Computed values

At the optB88-vdW//rev-vdW-DF2 level, detachment of the CCHCHCHCH ring from Ru(cyclo[CCHCHCHCH])(C₂H₅)(CO)₂* on Ru(101̄5), with the ring and Ru(C₂H₅)(CO)₂ both remaining adsorbed (remark: this method puts whole depositions too far uphill) shows a reaction energy for separately adsorbed reactants and products of -0.72 eV.
At the r²SCAN+rVV10//rev-vdW-DF2 level, ring opening of adsorbed cyclo[C(CHC)CCCHCH] to CCHCHC(C)CHC* on Ir(111) (remark: not checked against measurements) shows a reaction energy for separately adsorbed reactants and products of -1.16 eV.
At the HSE06-D3(BJ)//r²SCAN+rVV10 level, the reaction N-H* + HfCp2Cl2 → N-Hf(C5H5)Cl2* + CpH (with that N pulled off the surface, so that the unit has no bond to the surface; HfCp2Cl2 = dichlorobis(cyclopentadienyl)hafnium) on AlN(0001) with 0.75 ML NH₂ + 0.25 ML NH₃ on the surface Al atoms (1.00 nm² cell) (remark: not checked against measurements; a product has no bond to the surface, and might desorb; the polar slab has an unscreened field) shows a final-state energy with products adsorbed, relative to reactants at infinite separation of 1.38 eV, a net reaction energy with reactants and products at infinite separation of 1.84 eV and a ΔE_des (gaseous product) of 0.46 eV.
According to rev-vdW-DF2, surface decomposition of CH₂CC* to CHCC* + H* on the Al termination of RuAl(100) (remark: not checked against measurements) has a reaction energy for separately adsorbed reactants and products of 0.40 eV.
According to RPBE//rev-vdW-DF2, the reaction Ti(N(CH3)2)2(NH2)Cl2* → Ti(N(CH3)2)2Cl2* + NH2* on N/Ti-terminated TiN(100) (remark: this method puts whole depositions too far uphill) has a reaction energy for separately adsorbed reactants and products of 0.32 eV.
According to ωB97M-V//r²SCAN+rVV10, the reaction [C2H3O2]* + Ru(tmm)(CO)3 → [C2H3O2]Ru(tmm)(CO)2* + CO (Ru(tmm)(CO)3 = tricarbonyl(trimethylenemethane)ruthenium) at a full inhibitor layer of acetic acid (bound by AcOH + OH* → C2H3O2* + H2O; 6.7 per nm²) on amorphous HfO2 with 6.7 OH per nm² (1.19 nm² cell) (remark: not checked against measurements; one patch of a glass that a learned potential made) has a final-state energy with products adsorbed, relative to reactants at infinite separation of 0.33 eV and a net reaction energy with reactants and products at infinite separation of 0.59 eV.
According to RPBE//rev-vdW-DF2, the reaction Hf(NH)Cl3* → HfNCl3* + H* on Hf/N-terminated HfN(100) (remark: this method puts whole depositions too far uphill; the program warned about an electronic state) has a reaction energy for separately adsorbed reactants and products of 0.24 eV.
At the r²SCAN+rVV10 level, the reaction Mg(C5H5)2(g) → MgC5H5* + C5H5* (dissociative adsorption; MgC5H5 goes to the N atom and C5H5 to the Ga atom) at two top atoms that surface each other across a trough (bare Ga and bare N) on clean GaN(101̄0) surface (1.32 nm² cell) (remark: not checked against measurements) shows a reaction energy relative to the separated reactants of -2.47 eV.
At the r²SCAN+rVV10//rev-vdW-DF2 level, the reaction cyclo[CH(SiH3)CHCHCHCH]* → cyclo[CH(SiH2)CHCHCHCH]* + H* on Ni-terminated δ-Ni2Si(100) (axes b < a < c) (remark: not checked against measurements) shows a reaction energy for separately adsorbed reactants and products of -0.20 eV.
At the optB88-vdW//rev-vdW-DF2 level, the reaction SiHBr2* → SiHBr* + Br* on Si-terminated hexagonal MoSi2(10-11) (remark: not checked against measurements; the surface itself rearranges) shows a reaction energy for separately adsorbed reactants and products of -0.79 eV.
At the RPBE//rev-vdW-DF2 level, the reaction cyclo[CH(O)CHCHCHCH]* → (Cp)* + O* on Rh(111) precovered with 9.9 O per nm² (1.01 nm² cell) (remark: not checked against measurements; the layer rearranges into a higher form than its reference, and a lower one may exist; the search may have missed a lower arrangement of the layer) shows a reaction energy for separately adsorbed reactants and products of -0.08 eV.
At the r²SCAN+rVV10 level, the etch step (*Ge)(*Si)(*SiCl)GeCl + HCl(g) → (*Ge)(*SiCl)GeCl2 + *SiH (HCl breaking the Ge-Si back bond) on Si0.5Ge0.5(100)-(2×1), with one Cl on each dimer atom (at the Ge that starts bonded to Cl at 2.16, Si at 2.41, Si at 2.47 and Ge at 2.44 Å, whose 2.41 Å bond breaks, 1.22 nm² cell) (remark: not checked against measurements; one random arrangement of the alloy; other bonds change too; the product probably lies well above its usual form) shows a reaction energy from separated reactants to product of 0.86 eV.
According to RPBE//rev-vdW-DF2, BHF* dissociation to BF* + H* at the (111) surface of molybdenum (remark: not checked against measurements) has a reaction energy for separately adsorbed reactants and products of -0.22 eV.
According to optB88-vdW//rev-vdW-DF2, the reaction Rh(CH3CH(CH2)CH3)F3* → RhF3* + CH3CH(CH2)CH3* on Al/Rh-terminated RhAl(110) (remark: this method puts whole depositions too far uphill) has a reaction energy for separately adsorbed reactants and products of 1.33 eV.
According to r²SCAN+rVV10, the reaction [C2H2N3]* + Ru(tmm)(CO)3 → [C2H2N3]Ru(tmm)(CO)2* + CO (Ru(tmm)(CO)3 = tricarbonyl(trimethylenemethane)ruthenium) at a full inhibitor layer of 1,2,4-triazole (bound by triazole + OH* → C2H2N3* + H2O; 3.4 per nm²), less one molecule per cell, on a-SiO₂ with an OH site density of 4.1 sites/nm² (1.45 nm² cell) (remark: not checked against measurements; one patch of a glass that a learned potential made; the slab has a lower form) has a final-state energy with products adsorbed, relative to reactants at infinite separation of 0.35 eV and a net reaction energy with reactants and products at infinite separation of 0.56 eV.
According to rev-vdW-DF2, the surface step CH₃C(CH)O* + O* → CH₃C(C)O* + OH* on the (111) face of nickel (remark: not checked against measurements) has a reaction energy for separately adsorbed reactants and products of 0.21 eV.
At the rev-vdW-DF2 level, the reaction Ta(NH)F* → Ta(HF)N* on N-terminated ε-TaN(10-11) (remark: this method puts whole depositions too far uphill) shows a reaction energy for separately adsorbed reactants and products of 3.10 eV.
According to r²SCAN+rVV10//rev-vdW-DF2, the dissociation step *cyclo[CH(SiI₃)CHCHCHCH] → *C5H5 + *SiI₃ on TiSi(210) (Si-terminated, axes b < c < a) (remark: not checked against measurements; an adsorbate has partly split) has a reaction energy for separately adsorbed reactants and products of -1.15 eV.
According to r²SCAN on r²SCAN+rVV10 geometries, the reaction Si-N + H2 → Si-H + H-N of one molecule with one Si-N bond in Si-rich a-SiN:H with 13 at.% H (Si₅₂N₅₆H₁₆ model) (at one 1.75 Å bond picked as typical, with the attacked Si bonded to 4 N, and the leaving N to 3 Si at angles of 125° and 127° to the bond) (remark: the same calculation in r2SCAN+rVV10 missed its lab check on reaction energies; the glass is a bond-switching model) has an energy of reaction from the separated gas molecule and glass, negative when energetically favored of 1.23 eV.
At the r²SCAN+rVV10//rev-vdW-DF2 level, the reaction Ti(CH3)2Cp2* → Ti(cyclo[CCHCHCHCH])(CH3)2(Cp)* + H* on Al-terminated Al3Ti(110) (remark: this method puts whole depositions too far uphill) shows a reaction energy for separately adsorbed reactants and products of 0.03 eV.
At the optB88-vdW//rev-vdW-DF2 level, the reaction Ir(Cp)* + H* → Ir* + CpH* on Al/Ir-terminated IrAl(110) (remark: this method puts whole depositions too far uphill) shows a reaction energy for separately adsorbed reactants and products of 0.89 eV.
At the optB88-vdW//r²SCAN+rVV10 level, the reaction HfCp2Me2 → Hf(C5H5)2Me* + Me* (HfCp2Me2 = bis(cyclopentadienyl)dimethylhafnium) at a full inhibitor layer of 3-hexyne (bound by hexyne → C6H9* + ½ H2; 3.4 per nm²), less one molecule per cell, on clean W(110) surface (1.48 nm² cell) (remark: not checked against measurements; other bonds change too) shows a final-state energy with products adsorbed, relative to reactants at infinite separation of 0.89 eV.
At the r²SCAN+rVV10//rev-vdW-DF2 level, the elementary step CO₂* → CO* + O* at the Ni/Si-terminated (111) surface of NiSi (remark: not checked against measurements) shows a reaction energy for separately adsorbed reactants and products of -0.68 eV.
At the r²SCAN+rVV10//rev-vdW-DF2 level, the reaction CCHCHCHC* → CHCHCHC* + C* on Si-terminated Mo3Si(110) (remark: not checked against measurements) shows a reaction energy for separately adsorbed reactants and products of 0.70 eV.
According to optB88-vdW//rev-vdW-DF2, the elementary step Al(CH₃)₃* → Al(CH₃)₂* + CH₃* on CoAl(110) with mixed Al/Co termination (remark: this method puts whole depositions too far uphill) has a reaction energy for separately adsorbed reactants and products of -0.59 eV.
According to rev-vdW-DF2, the elementary step *H₂O + *O → 2 *OH on the Si-terminated (101̄2) surface of NbSi₂ (remark: not checked against measurements; the surface itself rearranges) has a reaction energy for separately adsorbed reactants and products of -0.58 eV.
At the RPBE//rev-vdW-DF2 level, the transfer of one hydrogen atom from adsorbed Mo(NH₃)(CO)₃ to the Mo/N-terminated β-Mo₂N(001) surface to leave adsorbed Mo(NH₂)(CO)₃ (remark: this method puts whole depositions too far uphill) shows a reaction energy for separately adsorbed reactants and products of -0.23 eV.
According to RPBE//rev-vdW-DF2, the elementary step CH₃C(CH₂)N* → CH₃C(CH)N* + H* at the Al/Ni-terminated (110) surface of NiAl (remark: not checked against measurements) has a reaction energy for separately adsorbed reactants and products of 0.21 eV.
At the optB88-vdW//rev-vdW-DF2 level, the reaction CH2NH2* → CH2* + NH2* on Si/Ti-terminated C54-TiSi2(131) (axes a < b < c) (remark: not checked against measurements) shows a reaction energy for separately adsorbed reactants and products of -0.75 eV.
At the optB88-vdW//rev-vdW-DF2 level, the surface step CH₃C(CH₂)CCH(ads) → CH₂C(CH₂)CCH(ads) + H(ads) on CsCl-structured RuSi(110) with mixed Ru/Si termination (remark: not checked against measurements) shows a reaction energy for separately adsorbed reactants and products of 0.70 eV.
According to RPBE//r²SCAN+rVV10, the reaction Mo(NtBu)2(NMe2)2 → Mo(NtBu)2(NMe2)* + NMe2* (Mo(NtBu)2(NMe2)2 = bis(tert-butylimido)bis(dimethylamido)molybdenum) on clean Cu(111) surface (1.48 nm² cell) (remark: not checked against measurements) has a ΔE, separated reactants → adsorbed products, annealed surface of 1.54 eV.
According to RPBE//rev-vdW-DF2, the surface reaction CHOH* → COH* + H* on the Si-terminated MnP-type RhSi(011) surface (axes b < a < c) (remark: not checked against measurements) has a reaction energy for separately adsorbed reactants and products of 0.74 eV.